Relaxed structures from a DFT study of an O vacancy near the interface of Hf0.5Zr0.5O2/SiO2 on Si(001)

They can include metastable forms and reference structures, such as a clean host or a free molecule. Learned potentials proposed many of the starting structures, and made any amorphous part.

A periodic cell (H4Hf17O129Si122Zr16, charge +2), relaxed in HSE06:
288
Lattice="10.8885 0 0 0 10.8885 0 1.0861 -0.355 38.0228" pbc="T T T"
O 2.864 2.734 0.149
O 8.337 8.114 0.202
Si 4.034 3.862 0.34
Si 9.462 9.283 0.3
Si 1.604 1.742 0.443
Si 2.01 7.082 0.432
Si 7.207 6.993 0.529
Si 4.113 9.405 0.466
Si 7.508 1.802 0.591
Si 9.173 3.577 0.643
Si 0.242 8.167 1.586
Si 8.476 0.025 1.743
Si 2.829 0.064 1.652
Si 5.675 2.78 1.688
Si 8.307 5.393 1.822
Si 3.024 5.472 1.757
Si 5.639 8.204 1.782
Si 0.105 2.768 1.875
Si 4.274 1.383 3.014
Si 9.786 6.798 3.027
Si 1.534 9.544 3.039
Si 1.559 4.161 3.101
Si 7.039 9.577 3.085
Si 9.788 1.296 3.216
Si 6.931 4.107 3.186
Si 4.35 6.806 3.163
Si 5.632 0.03 4.417
Si 2.93 2.743 4.407
Si 2.918 8.192 4.417
Si 8.408 8.167 4.401
Si 8.355 2.708 4.464
Si 0.214 5.492 4.469
Si 0.256 10.842 4.529
Si 5.649 5.465 4.567
Si 1.611 1.375 5.82
Si 6.987 1.364 5.809
Si 4.254 4.079 5.834
Si 9.738 4.091 5.803
Si 1.572 6.843 5.81
Si 7.064 6.835 5.835
Si 4.291 9.543 5.796
Si 9.738 9.496 5.828
Si 8.363 -0.006 7.142
Si 2.957 0.017 7.19
Si 0.219 2.729 7.161
Si 5.641 2.726 7.168
Si 8.399 5.447 7.192
Si 2.912 5.468 7.163
Si 0.21 8.154 7.193
Si 5.668 8.189 7.167
Si 9.724 1.355 8.499
Si 1.567 4.111 8.526
Si 7.006 4.077 8.524
Si 4.3 6.803 8.516
Si 1.579 9.522 8.525
Si 7.032 9.543 8.538
Si 4.323 1.373 8.558
Si 9.75 6.802 8.57
Si 5.697 0.015 9.908
Si 11.062 -0.031 9.85
Si 8.354 2.697 9.873
Si 2.961 2.777 9.869
Si 5.654 5.441 9.884
Si 11.105 5.438 9.921
Si 2.959 8.171 9.881
Si 8.374 8.173 9.911
Si 1.57 1.36 11.097
Si 9.687 4.069 11.221
Si 6.989 6.81 11.25
Si 4.357 9.514 11.235
Si 7.044 1.349 11.316
Si 4.327 4.103 11.298
Si 1.597 6.819 11.25
Si 9.72 9.53 11.297
Si 2.962 0.057 12.435
Si 11.067 2.634 12.45
Si 8.338 5.449 12.592
Si 2.98 5.515 12.636
Si 11.123 8.17 12.615
Si 8.347 -0.051 12.729
Si 5.69 2.723 12.673
Si 5.685 8.165 12.677
Si 1.542 4.023 13.71
Si 1.674 9.592 13.821
Si 4.302 1.284 13.927
Si 9.743 6.793 13.942
Si 9.802 1.312 13.965
Si 7.013 4.118 14.052
Si 4.258 6.907 14.11
Si 7.025 9.464 14.188
Si 2.656 2.498 15.039
Si 10.953 5.159 15.07
Si 0.583 0.198 15.228
Si 8.739 2.973 15.191
Si 3.314 8.787 15.281
Si 5.126 10.401 15.265
Si 5.862 5.753 15.367
Si 8.26 7.812 15.478
O 1.6 1.403 15.658
O 9.863 4.071 15.701
O 7.075 6.75 15.807
H 0.864 5.78 16.153
O 3.147 3.323 16.366
O 8.174 2.214 16.53
H 5.39 -0.038 16.664
O 11.256 10.306 16.693
O 5.163 5.418 16.814
O 2.559 8.736 16.808
O 8.955 8.015 16.982
Si 1.27 9.313 17.587
Si 2.699 3.328 17.9
Si 7.922 2.713 18.034
O 6.617 3.657 18.031
O 10.118 5.816 17.996
O 1.177 3.89 18.096
Si 5.373 4.663 18.206
Si 9.815 7.391 18.199
O 11.249 8.165 18.262
O 2.819 1.783 18.455
O 9.337 3.369 18.548
Si 10.605 4.406 18.639
O 3.911 4.093 18.666
O 7.439 1.48 18.947
O 1.799 10.125 18.995
Si 2.043 0.834 19.444
O 5.863 5.585 19.457
O 0.567 1.456 19.654
O 9.065 7.564 19.664
O 6.829 9.874 19.74
O 9.267 0.09 20.062
Si 7.648 0.349 20.055
O 10.833 4.691 20.221
Si 10.343 1.056 20.739
O 2.711 0.513 20.891
Si 6.404 5.143 20.915
O 4.28 8.048 20.932
O 7.86 4.488 21.027
Hf 6.174 8.643 21.105
Si 9.367 7.885 21.234
O 10.592 8.871 21.349
Zr 1.556 9.461 21.309
O 7.288 0.834 21.546
O 3.379 5.547 21.479
O 9.747 2.317 21.556
O 5.412 4.033 21.615
O 1.867 7.591 21.636
Zr 9.704 4.433 21.738
O 6.482 6.581 21.69
Si 3.368 7.099 21.877
O 11.126 0.367 22.022
O 8.053 8.476 22.056
O 9.508 6.522 22.159
O 2.839 3.095 22.311
Si 3.961 4.264 22.251
O 5.584 9.913 22.493
Hf 3.072 1.014 22.93
O 2.771 9.837 22.901
O 4.917 1.683 23.177
O 11.004 3.865 23.263
Hf 6.6 0.761 23.376
Hf 10.414 1.652 23.527
Zr 7.737 6.727 23.508
O 3.822 7.275 23.464
O 8.299 2.052 23.889
O 3.858 4.624 23.875
O 6.454 5.175 23.918
O 1.524 1.78 23.956
O 8.8 4.837 23.986
Zr 4.486 9.211 24.106
Hf 1.928 3.792 24.239
O 6.119 7.714 24.297
O 1.3 5.951 24.644
O 10.28 0.157 24.765
O 3.603 0.154 24.933
Zr 7.369 3.591 24.922
O 6.21 10.237 24.885
Hf 5.012 6.077 25.005
Zr 10.37 5.382 25.203
O 8.934 7.085 25.278
O 6.35 1.787 25.495
O 11.16 3.594 25.701
O 3.481 8.552 25.86
O 2.758 3.011 25.951
O 5.577 4.201 25.996
Hf 1.918 7.153 26.253
Zr 4.6 2.451 26.37
O 3.481 5.899 26.473
O 6.5 6.441 26.506
O 8.529 9.816 26.616
O 1.053 9.075 26.741
Hf 10.442 10.607 26.654
Zr 6.695 -0.149 26.752
O 8.058 3.853 26.777
Zr 2.929 10.36 26.756
O 1.466 0.778 26.864
O 11.068 6.1 26.977
Hf 8.118 7.767 27.01
O 9.995 1.6 27.19
O 4.692 0.613 27.366
Hf 0.982 2.708 27.396
O 6.374 8.919 27.656
Zr 6.515 4.923 27.86
O 7.249 1.203 28.184
O 5.055 3.264 28.225
O 9.81 7.923 28.162
O 2.182 7.181 28.302
Hf 8.836 2.607 28.437
O 10.371 3.964 28.37
O 8.132 6.104 28.387
O 2.357 3.811 28.45
Zr 3.334 5.621 28.655
O 2.689 9.807 28.803
Hf 10.052 5.921 28.911
O 5.226 6.334 28.914
O 10.553 10.414 28.893
Zr 11.629 8.665 29.008
Zr 5.672 1.691 29.467
O 0.965 1.932 29.454
O 7.301 3.575 29.476
Hf 5.658 8.373 29.495
O 5.359 10.5 29.839
O 3.731 1.525 29.959
O 11.15 7.044 30.178
O 9.252 1.946 30.291
Hf 2.393 3.01 30.381
O 7.301 8.207 30.411
O 2.969 5.112 30.495
Hf 3.409 10.379 30.547
Zr 10.839 0.568 30.62
O 9.575 4.785 30.856
O 4.258 8.495 30.906
O 1.003 9.477 30.91
O 5.836 2.586 31.359
Zr 7.94 3.37 31.495
O 1.986 0.958 31.681
O 1.064 3.793 31.757
Si 7.724 8.476 31.962
Si 10.592 4.604 32.093
O 9.211 7.958 32.146
O 3.509 3.429 32.209
O 7.065 5.031 32.164
Hf 11.206 7.974 32.245
O 9.889 0.166 32.331
O 7.492 10.035 32.291
O 2.401 7.287 32.387
O 7.839 1.78 32.636
Zr 2.534 5.262 32.627
Si 4.846 2.666 32.672
O 11.24 5.93 32.724
O 3.201 9.922 32.741
O 6.538 7.688 32.829
Si 8.41 0.315 32.977
O 4.293 1.181 33.023
Si 2.777 0.565 33.086
O 4.748 6.063 33.052
Hf 4.054 8.049 33.088
O 9.777 3.683 33.171
Si 6.395 6.044 33.204
O 5.457 3.395 33.98
O 11.156 8.797 34.019
O 1.934 0.851 34.39
O 2.467 5.298 34.544
O 8.218 0.129 34.582
O 7.202 5.924 34.599
Si 9.995 3.49 34.849
O 3.424 7.709 34.914
O 11.525 2.942 35.162
O 8.802 2.534 35.303
O 9.263 7.514 35.317
O 3.494 2.598 35.417
O 9.626 4.958 35.391
Si 5.12 2.85 35.514
Si 10.74 8.21 35.472
O 6.207 1.622 35.606
Si 1.969 2.003 35.554
Si 8.489 6.119 35.595
Si 2.455 6.554 35.58
Si 7.815 1.285 35.652
O 11.831 7.064 35.785
O 10.799 9.268 36.715
O 5.449 3.84 36.752
O 1.886 1.295 36.998
O 2.862 5.972 37.021
O 8.182 0.826 37.135
O 7.86 6.052 37.076
H 10.718 3.626 37.319
H 5.846 9.619 37.274
O 4.116 7.919 38.004

A periodic cell (H4Hf17O129Si122Zr16, charge +1, net moment 1 μB), relaxed in HSE06:
288
Lattice="10.8885 0 0 0 10.8885 0 1.0861 -0.355 38.0228" pbc="T T T"
O 2.854 2.719 0.135
O 8.324 8.108 0.201
Si 4.031 3.841 0.293
Si 9.464 9.263 0.28
Si 1.599 1.719 0.42
Si 2.013 7.058 0.399
Si 4.109 9.391 0.437
Si 7.21 6.968 0.507
Si 7.511 1.794 0.593
Si 9.177 3.568 0.625
Si 2.83 0.051 1.629
Si 0.244 8.147 1.558
Si 8.484 0.011 1.727
Si 5.67 2.776 1.665
Si 3.032 5.456 1.725
Si 5.638 8.189 1.75
Si 8.312 5.382 1.809
Si 0.107 2.755 1.853
Si 4.27 1.378 2.99
Si 9.787 6.792 3.008
Si 1.531 9.532 3.01
Si 1.561 4.153 3.072
Si 4.347 6.798 3.134
Si 7.034 9.567 3.056
Si 9.787 1.29 3.198
Si 6.925 4.103 3.165
Si 5.63 0.025 4.389
Si 2.928 2.74 4.383
Si 8.351 2.704 4.439
Si 0.216 5.486 4.444
Si 2.915 8.186 4.388
Si 8.405 8.164 4.376
Si 5.646 5.465 4.542
Si 0.257 10.836 4.502
Si 1.606 1.374 5.794
Si 6.981 1.363 5.783
Si 4.25 4.082 5.807
Si 9.732 4.09 5.776
Si 1.569 6.845 5.784
Si 7.059 6.836 5.81
Si 4.285 9.542 5.766
Si 9.734 9.498 5.8
Si 8.361 -0.001 7.114
Si 0.212 2.73 7.133
Si 5.636 2.73 7.139
Si 2.909 5.474 7.136
Si 5.661 8.192 7.139
Si 2.952 0.019 7.161
Si 8.393 5.45 7.165
Si 0.205 8.159 7.164
Si 4.312 1.382 8.526
Si 9.714 1.364 8.475
Si 1.559 4.118 8.492
Si 6.997 4.084 8.497
Si 4.292 6.813 8.491
Si 9.743 6.81 8.538
Si 1.569 9.531 8.498
Si 7.025 9.551 8.504
Si 11.054 -0.017 9.826
Si 8.346 2.71 9.85
Si 2.951 2.788 9.837
Si 5.692 0.029 9.869
Si 5.645 5.449 9.857
Si 11.098 5.446 9.885
Si 2.949 8.184 9.855
Si 8.366 8.183 9.876
Si 1.555 1.385 11.073
Si 9.682 4.088 11.192
Si 1.583 6.826 11.217
Si 6.983 6.822 11.214
Si 4.349 9.541 11.196
Si 7.025 1.364 11.285
Si 4.312 4.112 11.27
Si 9.704 9.544 11.265
Si 2.963 0.092 12.399
Si 11.054 2.66 12.434
Si 2.963 5.523 12.604
Si 8.336 5.47 12.562
Si 5.676 8.186 12.626
Si 11.107 8.18 12.575
Si 8.329 -0.031 12.693
Si 5.673 2.737 12.651
Si 1.524 4.049 13.707
Si 1.664 9.615 13.746
Si 4.276 1.321 13.924
Si 9.774 1.335 13.936
Si 9.723 6.822 13.923
Si 7.009 4.135 14.015
Si 4.252 6.929 14.048
Si 6.998 9.487 14.142
Si 2.62 2.524 15.059
Si 10.924 5.187 15.06
Si 0.557 0.198 15.159
Si 8.713 2.987 15.189
Si 3.283 8.79 15.214
Si 5.096 10.409 15.224
Si 5.855 5.779 15.305
Si 8.233 7.858 15.449
O 1.565 1.402 15.605
O 9.833 4.095 15.683
O 7.058 6.777 15.773
H 0.817 5.816 16.148
O 3.047 3.331 16.41
O 8.138 2.24 16.531
H 5.373 -0.054 16.627
O 11.206 10.272 16.57
O 5.126 5.403 16.718
O 2.51 8.69 16.697
O 8.909 8.125 16.94
Si 1.292 9.386 17.528
Si 2.572 3.411 17.945
Si 7.841 2.745 18.03
O 6.46 3.58 17.992
O 10.013 5.947 17.994
O 1.051 4.01 18.07
Si 5.291 4.683 18.136
Si 9.79 7.542 18.173
O 11.236 8.263 18.214
O 9.208 3.499 18.529
O 2.634 1.941 18.595
O 3.801 4.243 18.635
Si 10.486 4.525 18.62
O 1.948 10.283 18.715
O 7.453 1.514 18.988
O 5.889 5.64 19.311
Si 2.025 0.791 19.523
O 9.032 7.797 19.623
O 11.403 1.281 19.901
O 6.59 10.11 20.041
O 10.719 4.778 20.201
Si 7.484 0.574 20.28
O 9.073 0.254 20.494
Si 6.34 5.269 20.816
O 2.879 0.642 20.891
Si 10.329 1.073 21.055
O 7.785 4.633 21.116
Si 9.22 8.046 21.21
Hf 5.948 8.83 21.365
O 5.236 4.254 21.467
O 6.32 6.733 21.541
O 10.451 8.948 21.58
O 7.038 1.254 21.671
Zr 9.706 4.514 21.79
O 3.168 5.836 21.806
O 9.982 2.451 21.901
O 4.051 8.288 22.023
O 7.866 8.622 22.02
O 9.334 6.638 22.078
O 2.847 3.213 22.242
Si 3.872 4.446 22.262
O 10.975 0.347 22.36
Si 2.969 7.225 22.592
O 5.379 10.309 22.639
O 1.437 7.607 22.706
Hf 3.138 1.088 22.782
O 11.247 4.748 23.177
Zr 11.523 9.397 23.178
Zr 7.604 6.687 23.345
O 2.535 10.032 23.33
Hf 6.575 0.899 23.565
O 4.877 1.97 23.613
O 1.583 1.853 23.757
O 3.861 4.648 23.92
O 6.476 5.067 23.855
Hf 10.428 1.627 23.978
O 8.41 2.017 24.044
O 8.846 4.91 23.971
O 5.933 7.675 24.097
Hf 1.858 3.863 24.205
O 3.439 7.255 24.222
Zr 4.456 9.259 24.217
O 10.633 -0.227 24.76
Zr 10.405 6.01 24.758
O 8.831 7.491 24.801
O 6.275 10.195 24.936
Hf 5.093 5.965 25.049
O 3.738 0.328 25.129
Zr 7.508 3.653 25.072
O 11.024 3.137 25.323
O 1.434 5.674 25.362
O 6.569 1.724 25.561
Zr 4.544 2.235 25.762
O 2.705 3.064 25.945
O 5.605 4.053 25.983
Hf 2.301 7.307 26.198
O 3.801 8.808 26.17
O 6.773 6.282 26.351
O 3.834 6.032 26.625
O 9.845 5.999 26.636
O 8.666 9.759 26.569
Hf 8.358 7.59 26.837
Hf 10.57 10.457 26.845
Zr 6.87 10.635 26.811
O 1.482 0.779 26.897
O 1.284 9.085 26.858
O 8.015 3.76 26.961
Zr 3.065 10.505 27.003
O 9.959 1.477 27.095
Hf 0.955 2.721 27.234
O 4.706 0.942 27.397
O 6.589 8.801 27.621
Zr 6.54 4.934 27.95
O 9.995 7.898 28.108
O 7.287 1.149 28.221
O 1.997 6.887 28.177
O 10.41 3.921 28.262
O 2.266 3.76 28.414
Hf 8.893 2.503 28.456
O 4.937 3.691 28.517
Zr 3.437 5.431 28.64
O 8.058 6.185 28.588
Hf 9.976 5.846 28.849
O 5.272 6.401 28.931
O 10.637 10.321 28.905
O 2.744 9.734 28.959
Zr 0.832 8.501 29.071
Zr 5.622 1.897 29.267
O 0.922 1.851 29.416
O 7.32 3.47 29.466
Hf 5.819 8.339 29.463
O 5.421 10.463 29.661
O 3.758 1.502 29.955
O 11.098 6.912 30.191
O 9.268 1.861 30.328
Hf 2.353 2.932 30.308
O 2.945 5.055 30.484
O 7.417 8.219 30.46
Hf 3.642 10.361 30.592
Zr 10.889 0.472 30.661
O 9.564 4.664 30.812
O 4.446 8.482 30.954
O 11.75 9.345 30.967
O 5.847 2.515 31.315
Zr 7.928 3.246 31.498
O 1.973 0.848 31.658
O 1.054 3.677 31.732
Si 10.585 4.497 32.046
Si 7.738 8.402 32.032
O 3.492 3.338 32.173
O 7.088 4.936 32.167
O 2.42 7.19 32.333
O 9.194 7.831 32.282
Hf 11.18 7.852 32.258
O 9.891 0.122 32.365
O 7.494 9.947 32.404
Si 4.838 2.577 32.602
Zr 2.525 5.16 32.594
O 7.808 1.698 32.691
O 11.245 5.802 32.71
O 3.207 9.823 32.74
O 6.525 7.591 32.838
O 4.284 1.077 32.928
Si 8.42 0.248 33.022
Hf 4.076 7.943 33.041
Si 2.761 0.462 33.059
O 9.769 3.593 33.148
O 4.756 5.951 33.05
Si 6.403 5.945 33.196
O 5.443 3.287 33.931
O 11.195 8.722 34.023
O 1.942 0.774 34.373
O 2.457 5.232 34.529
O 8.268 0.076 34.636
O 7.215 5.843 34.597
Si 9.997 3.433 34.819
O 3.433 7.64 34.889
O 11.523 2.869 35.141
O 8.797 2.506 35.322
O 9.28 7.459 35.329
O 3.495 2.52 35.394
O 9.652 4.907 35.363
Si 1.967 1.935 35.524
Si 5.119 2.782 35.47
Si 10.762 8.151 35.467
O 6.211 1.563 35.604
Si 8.508 6.058 35.575
Si 2.466 6.492 35.552
Si 7.823 1.246 35.661
O 11.847 7.007 35.813
O 5.44 3.791 36.703
O 10.811 9.23 36.7
O 1.883 1.248 36.982
O 2.891 5.924 37.002
O 7.886 5.995 37.066
O 8.173 0.803 37.155
H 5.838 9.607 37.245
H 10.723 3.618 37.303
O 4.106 7.909 37.982

A periodic cell (H4Hf17O129Si122Zr16), relaxed in HSE06:
288
Lattice="10.8885 0 0 0 10.8885 0 1.0861 -0.355 38.0228" pbc="T T T"
O 2.86 2.719 0.164
O 8.326 8.109 0.224
Si 4.037 3.843 0.298
Si 9.469 9.261 0.276
Si 1.601 1.721 0.425
Si 2.014 7.051 0.385
Si 4.111 9.389 0.441
Si 7.21 6.967 0.507
Si 7.513 1.792 0.584
Si 9.18 3.568 0.629
Si 2.831 0.049 1.633
Si 0.248 8.141 1.554
Si 8.487 0.011 1.723
Si 5.676 2.774 1.667
Si 3.031 5.456 1.725
Si 8.311 5.38 1.812
Si 5.639 8.187 1.755
Si 0.107 2.753 1.86
Si 4.274 1.375 2.991
Si 9.79 6.789 3.007
Si 1.532 9.526 3.01
Si 1.563 4.152 3.075
Si 4.346 6.795 3.136
Si 7.038 9.566 3.056
Si 9.787 1.286 3.2
Si 6.928 4.098 3.169
Si 5.632 0.02 4.391
Si 2.93 2.736 4.384
Si 8.352 2.7 4.444
Si 0.217 5.482 4.446
Si 2.915 8.182 4.392
Si 8.408 8.16 4.376
Si 5.646 5.46 4.544
Si 0.258 10.83 4.502
Si 1.607 1.368 5.794
Si 6.983 1.358 5.787
Si 4.251 4.076 5.811
Si 9.734 4.085 5.779
Si 1.57 6.839 5.787
Si 7.06 6.831 5.811
Si 4.287 9.537 5.769
Si 9.736 9.492 5.803
Si 8.362 -0.008 7.118
Si 0.214 2.723 7.136
Si 5.637 2.724 7.143
Si 2.909 5.467 7.14
Si 5.662 8.185 7.142
Si 2.952 0.013 7.163
Si 8.394 5.443 7.167
Si 0.206 8.152 7.168
Si 4.313 1.374 8.529
Si 9.716 1.356 8.48
Si 1.56 4.11 8.496
Si 6.999 4.077 8.501
Si 4.293 6.805 8.496
Si 9.744 6.801 8.542
Si 1.57 9.524 8.502
Si 7.027 9.542 8.508
Si 11.055 -0.026 9.831
Si 2.952 2.78 9.841
Si 5.692 0.02 9.873
Si 8.347 2.702 9.855
Si 5.646 5.44 9.862
Si 11.097 5.436 9.889
Si 2.95 8.176 9.86
Si 8.366 8.172 9.88
Si 1.557 1.375 11.077
Si 9.682 4.078 11.2
Si 1.584 6.816 11.22
Si 6.985 6.811 11.222
Si 4.351 9.532 11.202
Si 7.025 1.355 11.291
Si 4.314 4.102 11.275
Si 9.705 9.533 11.269
Si 2.964 0.082 12.404
Si 11.056 2.649 12.44
Si 2.964 5.513 12.608
Si 8.335 5.457 12.573
Si 5.678 8.176 12.632
Si 11.107 8.168 12.579
Si 8.328 -0.044 12.698
Si 5.673 2.726 12.658
Si 1.528 4.038 13.712
Si 1.665 9.602 13.747
Si 4.275 1.309 13.931
Si 9.776 1.32 13.938
Si 9.725 6.811 13.93
Si 7.008 4.121 14.027
Si 4.253 6.917 14.052
Si 7.001 9.473 14.151
Si 2.62 2.514 15.07
Si 10.927 5.175 15.066
Si 0.555 0.179 15.164
Si 8.713 2.966 15.196
Si 3.281 8.776 15.219
Si 5.096 10.396 15.23
Si 5.849 5.764 15.319
Si 8.238 7.843 15.464
O 1.561 1.387 15.594
O 9.833 4.08 15.667
O 7.057 6.764 15.768
H 0.822 5.801 16.153
O 3.037 3.313 16.421
O 8.152 2.21 16.531
H 5.373 -0.065 16.631
O 11.211 10.254 16.57
O 5.112 5.401 16.725
O 2.504 8.669 16.691
O 8.913 8.107 16.945
Si 1.296 9.371 17.541
O 6.463 3.567 17.935
Si 7.845 2.733 18.031
Si 2.567 3.388 17.966
O 10.023 5.933 17.99
O 1.051 3.998 18.078
Si 5.294 4.661 18.14
Si 9.791 7.524 18.192
O 11.235 8.25 18.214
O 9.21 3.494 18.507
O 2.628 1.916 18.603
O 3.806 4.216 18.635
Si 10.486 4.516 18.645
O 1.969 10.267 18.708
O 7.443 1.518 18.992
O 5.901 5.601 19.311
Si 2.039 0.763 19.551
O 9.026 7.779 19.625
O 11.417 1.233 19.926
O 6.601 10.106 20.019
O 10.71 4.767 20.215
Si 7.492 0.564 20.283
O 9.081 0.247 20.469
Si 6.355 5.242 20.825
O 2.905 0.611 20.902
Si 10.338 1.03 21.084
O 7.802 4.599 21.09
Si 9.215 8.029 21.222
Hf 5.968 8.828 21.36
O 5.272 4.204 21.474
O 6.337 6.712 21.526
O 10.426 8.946 21.584
O 7.051 1.238 21.673
Zr 9.702 4.491 21.826
O 3.247 5.798 21.756
O 9.997 2.432 21.892
O 4.096 8.275 21.954
O 7.866 8.61 22.026
O 9.328 6.622 22.079
O 2.861 3.184 22.226
Si 3.897 4.404 22.26
O 10.949 0.299 22.395
O 1.5 7.626 22.421
Si 3.011 7.205 22.497
O 5.387 10.305 22.634
Hf 3.139 1.064 22.809
O 11.259 4.767 23.172
Zr 0.668 9.274 23.186
O 2.557 9.995 23.338
Zr 7.598 6.677 23.356
Hf 6.577 0.894 23.572
O 4.883 1.968 23.613
O 1.578 1.843 23.743
O 3.856 4.623 23.915
O 8.842 4.926 23.948
O 6.461 5.063 23.867
Hf 10.427 1.594 23.982
O 8.405 2.028 24.035
O 3.4 7.237 24.147
O 5.896 7.665 24.083
Hf 1.845 3.858 24.206
Zr 4.44 9.239 24.195
Zr 10.446 6.08 24.743
O 10.634 -0.211 24.798
O 8.743 7.497 24.814
O 6.255 10.199 24.939
Hf 5.055 5.97 25.045
O 3.722 0.353 25.123
Zr 7.516 3.667 25.06
O 11.022 3.1 25.319
O 1.418 5.604 25.392
O 6.574 1.729 25.564
Zr 4.544 2.244 25.761
O 2.703 3.05 25.943
O 5.601 4.062 25.989
Hf 2.194 7.353 26.119
O 3.743 8.807 26.118
O 6.728 6.31 26.368
O 3.781 6.056 26.592
O 9.851 6.06 26.631
O 8.639 9.776 26.579
Zr 6.847 -0.228 26.81
Hf 8.34 7.61 26.826
Hf 10.556 10.444 26.833
O 1.479 0.79 26.922
O 1.294 9.128 26.932
O 8.007 3.781 26.959
Zr 3.052 10.507 26.986
O 9.955 1.477 27.123
Hf 0.943 2.727 27.215
O 4.713 0.94 27.397
O 6.548 8.831 27.626
Zr 6.52 4.955 27.94
O 1.904 6.874 28.133
O 9.973 7.95 28.122
O 7.281 1.172 28.225
O 10.405 3.944 28.252
Hf 8.888 2.53 28.445
O 2.26 3.776 28.396
O 4.925 3.699 28.516
Zr 3.384 5.476 28.577
O 8.059 6.187 28.582
Hf 9.989 5.887 28.808
O 5.233 6.425 28.918
O 10.638 10.349 28.928
O 2.778 9.729 28.963
Zr 0.832 8.532 29.066
Zr 5.618 1.918 29.259
O 0.923 1.882 29.438
O 7.307 3.486 29.471
Hf 5.799 8.354 29.458
O 5.422 10.484 29.69
O 3.754 1.522 29.963
O 11.08 6.947 30.202
O 9.26 1.885 30.329
Hf 2.364 2.969 30.287
O 2.92 5.096 30.458
O 7.399 8.221 30.46
Hf 3.638 10.382 30.594
Zr 10.891 0.501 30.654
O 9.564 4.669 30.824
O 4.448 8.5 30.976
O 0.891 9.372 30.975
O 5.854 2.528 31.325
Zr 7.932 3.264 31.477
O 1.982 0.866 31.675
O 1.069 3.698 31.736
Si 10.594 4.511 32.046
Si 7.731 8.43 32.023
O 3.51 3.382 32.157
O 7.098 4.958 32.174
Hf 11.175 7.873 32.232
O 2.419 7.222 32.338
O 9.189 7.872 32.289
O 9.893 0.137 32.369
O 7.485 9.978 32.391
Si 4.843 2.61 32.601
Zr 2.527 5.192 32.558
O 7.82 1.73 32.709
O 11.247 5.825 32.705
O 3.232 9.853 32.769
O 6.532 7.619 32.854
Si 8.421 0.272 33.01
O 4.281 1.125 32.969
O 4.763 5.976 33.048
Hf 4.08 7.968 33.035
Si 2.768 0.487 33.068
O 9.797 3.607 33.167
Si 6.408 5.97 33.192
O 5.441 3.321 33.94
O 11.203 8.724 34.025
O 1.946 0.793 34.388
O 2.459 5.243 34.511
O 8.265 0.087 34.63
O 7.215 5.86 34.603
Si 10.008 3.447 34.823
O 3.44 7.653 34.898
O 11.53 2.888 35.174
O 8.816 2.514 35.343
O 9.285 7.467 35.347
O 3.5 2.538 35.425
O 9.652 4.914 35.385
Si 1.974 1.951 35.533
Si 5.124 2.801 35.468
Si 2.473 6.496 35.533
Si 10.774 8.152 35.46
O 6.219 1.587 35.61
Si 8.508 6.067 35.574
Si 7.829 1.259 35.651
O 11.856 7.012 35.829
O 5.444 3.8 36.718
O 10.814 9.229 36.705
O 1.888 1.256 36.993
O 2.9 5.921 36.992
O 7.883 6.004 37.07
O 8.169 0.805 37.152
H 10.74 3.63 37.317
H 5.845 9.607 37.254
O 4.11 7.907 37.993
